Simulation summary

* SbFeSe3 in #146, -0.8% uniaxial strain along [11-20]: DFT-PBEsol calculated band gap 0.00 eV